According to DFT (PBE), CdZnSeS (Pmm2) has a lattice constant a of 4.075 Å, a lattice constant b of 4.123 Å, a lattice constant c of 5.885 Å, a density of 4.850 g/cm³, a mean distance to the nearest neighbour of 2.463 Å and a shortest distance from Zn to its first shell of neighbours of 2.399 Å.
At the r2SCAN+D3(BJ)-ATM level, ZnSnF6 (Pm) (remark: doubtful: it includes the strain energy of another functional's geometry) shows an energy of formation of -2.53 eV/atom.